[a collision-limit estimate on ωB97M(2)//PBE0-D3(BJ)] gas-phase reaction PH2(OSiMe3) → PH2 + OSiMe3 (remark: not checked against measurements): log10 of an upper bound on the high-pressure rate constant in s⁻¹ (200 °C) = -24.6, log10 of an upper bound on the high-pressure rate constant in s⁻¹ (300 °C) = -17.1, log10 of an upper bound on the high-pressure rate constant in s⁻¹ (400 °C) = -11.8
[HSE06-D3(BJ) on r²SCAN+rVV10 geometries] a 7-layer stack of BN in Ab Bc Ca Ab Bc Ca Ab stacking, sites lettered from the bottom, anions in capitals (remark: not checked against measurements): electrostatic potential step (vacuum above minus below) = 701.5 mV, out-of-plane 2D polarization (positive upward) = 6.211 pC/m
[ωB97M(2)//ωB97M-V] gas-phase reaction Se(NEt2)2 + NH3 → Se(NH2)(NEt2) + HNEt2 (remark: not checked against measurements; the barrier from the reactants' complex may be much higher): activation enthalpy at 298 K (one step, from separated reactants) = 136.9 kJ/mol
[HSE06-D3(BJ)//r²SCAN+rVV10] bare GaN(10-10), etch step HCl(g) → Cl (on 1 Ga) + H (on 1 N) (HCl splitting its H-Cl bond, starting over Ga and N), 0.99 nm² cell (remark: not checked against measurements): reaction energy (from the separated reactants to the product) = -3.22 eV
[vdW-DF2] CF₃COOH on O-precovered Ru(0001) (quarter monolayer, hcp hollows, 2×2 periodicity), non-dissociative adsorption, θ = 0.99 nm⁻²: shortest bond from adsorbate O to surface Ru = 2.27 Å
[r²SCAN+rVV10] pristine Mo(110), MoCl5 adsorbed on a full inhibitor layer of phenol (bound by phenol → C6H5O* + ½ H2; 2.6 per nm²), slab cell with a surface area of 1.54 nm² (remark: the adsorbed precursor is ionized, so this holds only at about one per cell): shortest distance from the molecule's Cl to an inhibitor's H = 2.45 Å, height of the precursor's Mo above the undisturbed layer's top heavy atom = 3.6 Å, net Bader charge of the adsorbed molecule = -0.79 e
[transition-state theory on ωB97M-V//r²SCAN+rVV10] amorphous Al2O3 with 7.2 OH per nm², reaction [C2H5O]* + MoO2Cl2 → Cl* + [C2H5O]MoO2Cl at a full inhibitor layer of ethanol (bound by EtOH + OH* → C2H5O* + H2O; 5.4 per nm²), 1.11 nm² cell, gas at 10 Pa (remark: not checked against measurements; an unconfirmed saddle; one patch of a glass that a learned potential made; the separated products may be too high; the slab has a lower form; with estimated vibrations): log10 of the net rate per site in s⁻¹, ignoring competing reactions (250 °C) = 3.1, log10 of the net rate per site in s⁻¹, ignoring competing reactions (400 °C) = 2.2, log10 of the net rate per site in s⁻¹, ignoring competing reactions (550 °C) = 1.6
[HSE06 on r²SCAN geometries] glassy InGaZnO₄, Ga atom (bonded to 4 O; 3.26 Å from the defect) at an O vacancy holding one H (charge +1; as H on metal; the missing O was bonded to 3 In and 1 Ga; nearest metals In at 1.9 Å, In at 2.1 Å, Ga at 2.4 Å, In at 2.4 Å and Ga at 3.3 Å) (remark: such values missed their lab check; a learned potential made the glass; includes a lasting rearrangement of the glass): quadrupole coupling C_Q of ⁷¹Ga = 20.4 MHz
[optB88-vdW//rev-vdW-DF2] Co(iPr-amd)2 adsorbed on Co/Si-terminated CoSi2(110), iPr-amd: N,N'-diisopropylacetamidinate (remark: the same calculation in rev-vdW-DF2 missed its lab check on binding energies): harmonic free energy of adsorption at 10 Pa (200 °C) = -1.03 eV, harmonic free energy of adsorption at 10 Pa (300 °C) = -0.65 eV, harmonic free energy of adsorption at 10 Pa (400 °C) = -0.27 eV
[r²SCAN+rVV10] tetragonal (P42/nmc) ZrO2 with Y on 6.25% of the cation sites and compensating vacancies on 1.56% of the O sites, clamped to the polar phase's (001) plane at +2% biaxial strain, in its own lowest orientation, one quasi-random Zr30Y2O63 cell (remark: the tetragonal cell is distorted, and is tetragonal only on average): mean Born effective charge of Y = 3.98 e, mean Born effective charge of Zr = 5.30 e, mean Born effective charge of O = -2.65 e
[r²SCAN+rVV10] initially bare Ni(100), after adsorbing 16.7 H per nm², 0.96 nm² cell: number of broken back bonds in the cell = 0.0
[B2GP-PLYP-D3(BJ)//ωB97X-D3(BJ)] gaseous PhCN, name: benzonitrile: vertical ionization energy = 9.83 eV, adiabatic ionization energy = 9.65 eV, adiabatic electron affinity = 0.00 eV
[r²SCAN+rVV10] perovskite SrHfO₃ supercell of 8 formula units with 2 Hf replaced by Ga and 1 O removed, lowest arrangement found, stress-free, space group Amm2, pseudocubic axes a ≤ b ≤ c (remark: this method missed its lab check): soft-mode frequency along a = 78 cm-1, soft-mode frequency along b = 78 cm-1, soft-mode frequency along c = 128 cm-1, soft-mode share of the ionic permittivity along a = 0.11, soft-mode share of the ionic permittivity along b = 0.11, soft-mode share of the ionic permittivity along c = 0.26
[r2SCAN meta-GGA] interfacial Zr at coincident Cu(111)/Ru(0001), one impurity atom per 0.72 nm², near-coincidence match of 13:12 surface cells, in-plane rotation 16.1°, misfit accommodated by straining the ruthenium -2.7% and -2.7% (remark: not checked against measurements; an idealized interface, with no sites tried inside the Ru; the conductor would break within itself first): free-surface segregation energy from a substitutional site in bulk Cu (negative if bound) (solute on the Cu fracture surface) = -0.37 eV
[transition-state theory on r²SCAN+rVV10] pristine W(110), reaction C5H13O2Si* → C3H7* + C2H6O2Si* at a full inhibitor layer of trimethoxy(propyl)silane (bound by Si(nPr)(OMe)3 → SiC5H13O2* + CH2O* + ½ H2; 2.0 per nm²), slab cell with a surface area of 1.48 nm² (remark: this method missed its lab check on layers' densities and losses; an unconfirmed saddle; with estimated vibrations): Arrhenius activation energy of the forward reaction (250 °C) = 1.39 eV, log10 of the prefactor of the forward reaction in s⁻¹ (250 °C) = 13.5, log10 of the rate constant of the forward reaction in s⁻¹ (250 °C) = 0.1, log10 of the forward rate per site in s⁻¹, ignoring the reverse reaction (250 °C) = 0.1
[DFT-LDA] wurtzite GaN with Y on 16.7% of the cation sites, stress-free, one quasi-random Ga40Y8N48 cell, uniform polarization reversal through the layered hexagonal structure (remark: not checked against measurements): switching barrier = 344.4 meV per formula unit, energy of the reversed state relative to the start, with the dopants left in place = 2.8 meV per formula unit
[a mean-field microkinetic model on RPBE//rev-vdW-DF2 (worse than guessing on published processes)] thermal ALD-Ir on Ir(111) (precursor: Ir(MeCp)(chd), reactant: N₂O), doses: 10 Pa for 2 s then 100 Pa for 10 s, with 5 s purges, chd: 1,3-cyclohexadiene (remark: this model missed its lab check; the model has no sink for the precursor's carbon, so any that stays limits growth; etching; that may be false, as this functional puts deposition too far uphill; etching may be this functional's error): net Ir growth per cycle (400 °C) = -0.83 atoms/nm²
[r²SCAN+rVV10] CH₂/hydroxylated m-HfO₂(-111), OH density 2.3 nm⁻² terminal and 2.3 nm⁻² bridging, non-dissociative adsorption, θ = 0.76 nm⁻² (remark: at best metastable, as a reacted form is lower in r2SCAN+rVV10; a bond of the surface opens): shortest bond from adsorbate C to surface Hf = 2.26 Å, shortest bond from adsorbate C to surface O = 1.48 Å, largest change in C-H bond length on adsorption = 0.018 Å
[r²SCAN + Landauer transport] interstitial H at the Σ11 (113)[1-10] symmetric tilt grain boundary in L12 Al3Sc, 0.9 solute atoms per nm² (remark: this method missed its lab check on pure metals' clean boundaries; may not be converged): specific resistance added to the clean boundary's = -0.24 fΩ m², specific resistance = 1.50 fΩ m², mean electron reflection probability = 46.2 %, Landauer conductance per area = 0.3077 ×10¹⁵ S/m²
[rev-vdW-DF2] CH₃OH* decomposition to CH₃* + OH* on an Si-terminated PtSi(011) slab with axes labelled so that b < a < c (remark: not checked against measurements): reaction energy (each species adsorbed separately) = -2.40 eV
[r²SCAN+rVV10] TiO₂ in the rutile structure, (001) epilayer with +2% biaxial strain, sp. gr. I-4 (remark: not checked against measurements; its symmetry isn't settled): mean bond length of Ti = 1.957 Å, shortest bond of Ti = 1.886 Å, effective coordination number of Ti = 5.8, largest displacement of Ti from its ideal site = 0.11 Å, largest displacement of O from its ideal site = 0.01 Å
[r²SCAN-D4//ωB97X-D3(BJ)] EI fragmentation of gaseous Au(N₂) to Au⁺ (Au(N₂) + e⁻ → Au⁺ + N₂ + 2e⁻) (remark: not checked against measurements): thermochemical threshold energy at 0 K = 9.64 eV
[RPBE + transition-state theory with r²SCAN vibrations] OsAl (Pm-3m), 0.2 at.% excess Os (remark: the same calculation in r2SCAN missed its lab check on diffusion in compounds; uses lower magnetic states in which it wasn't relaxed; a lower path may exist): Arrhenius activation energy at 300 °C of the net-transport (not tracer) diffusivity of Os = 3.52 eV, log10 of the net-transport (not tracer) diffusivity of Os in cm²/s at 100 °C = -54.4, log10 of the net-transport (not tracer) diffusivity of Os in cm²/s at 300 °C = -37.9, log10 of the net-transport (not tracer) diffusivity of Os in cm²/s at 400 °C = -33.2
[ωB97M(2)//PBE0-D3(BJ)] the gas-phase reaction BH3(CO) → BH3 + CO (remark: this method missed its lab check): bond dissociation enthalpy at 298 K = 104.4 kJ/mol
[r2SCAN meta-GGA] BAs (F-43m), Shockley partial of 30° character, Burgers vector 1/6⟨112⟩, line along ⟨110⟩, glide plane (111), core structure: shuffle set, without the glide set's core column, dipole array with cores 16 Å apart (remark: not checked against measurements): smallest bond angle (at the As core) = 103 degrees, largest bond angle (at the As core) = 117 degrees, lowest change in an atom's Voronoi volume from the bulk (at the As core) = -3.9 %, highest change in an atom's Voronoi volume from the bulk (at the As core) = 31.3 %
[PBE0-D3(BJ)] gas-phase reaction BMe2(OCH2CF3) → BMe2 + OCH2CF3 (remark: not checked against measurements): bond dissociation enthalpy at 298 K = 551.0 kJ/mol, reaction entropy at 298 K and 1 bar = 196 J/(mol K)
[ωB97M-V/SMD//B3LYP-D4 with 12 explicit outer waters] reaction [Zr(OH)₄(H₂O)₂] + C₂H₄O₃ ⇌ [Zr(C₂H₂O₃)(OH)₂(H₂O)₃] + H₂O in aqueous solution, ligand, in any protonation state: glycolate (remark: not checked against measurements, and ωB97M-V/SMD's mean absolute error on binding constants is 1.8 log units): log10 of the equilibrium constant at 25 °C = 10.3, standard Gibbs energy of reaction at 25 °C = -58.8 kJ/mol
[r2SCAN meta-GGA] CaSi (Cmcm), calcium self-interstitial (remark: this method missed its lab check on diffusion in compounds; uses lower magnetic states in which it wasn't relaxed): migration barrier (along a) = 0.77 eV, activation energy of diffusion, formation plus migration (along a, stoichiometric crystal at 300 °C) = 4.62 eV, migration barrier (along c) = 1.27 eV, activation energy of diffusion, formation plus migration (along c, stoichiometric crystal at 300 °C) = 5.12 eV
[HSE06-D3(BJ)//r²SCAN+rVV10] β-Si3N4(0001) with 6.0 NH2 and 6.0 NH per nm², etch step (*N)2HfF2 + H2O(g) → (*N)HfF2(OH) + *NH (H2O breaking the Hf-N back bond; once the site has reacted with 1 HF; Hf in place of the reacting Si atom; the site also has a dative bond to *NH; the site also has a dative bond to *NH2), 1.50 nm² cell: calculated gap of the thin slab with its surface states (before the step) = 4.52 eV, highest occupied level of the slab (before the step, relative to vacuum) = -5.33 eV, lowest unoccupied level of the slab (before the step, relative to vacuum) = -0.81 eV, calculated gap of the thin slab with its surface states (with the products adsorbed) = 4.79 eV
[HSE06 on r²SCAN geometries] SiGe:In (F-43m, [In] = 1.5×10²¹ cm⁻³, 6.25% of the Ge sublattice), ordered alloy supercell, periodic charge-neutral doping, pristine r2SCAN lattice constants, SOC not included (remark: not checked against measurements): energy of the conduction valley at L relative to the band edge (undoped host) = 0.426 eV
[r²SCAN + a Boltzmann size-effect model] CuS₂ (Pnnm), J ⟂ [001] within the (010) surface plane, single crystal, Fuchs-Sondheimer-type diffuse surfaces with p = 0 (remark: not checked against measurements; its bulk resistivity comes from a calculation that missed its lab check): square-wire resistivity at 295 K (5 nm wide) = 33.7 μΩ cm, square-wire resistivity at 295 K (10 nm wide) = 25.1 μΩ cm, square-wire resistivity at 295 K (20 nm wide) = 20.8 μΩ cm
[r2SCAN meta-GGA] monoclinic ZrO2 (P21/c), Y on Zr's site (remark: this charge state isn't settled): Bader charge of the Y atom (defect charge +1) = 2.23 e